Calculated properties

1. monoclinic ordered Si0.25Ge0.75O2 (space group #3): r2SCAN average distance between Ge and its 6 nearest neighbours 1.891 Å, average distance between Si and its 6 nearest neighbours 1.801 Å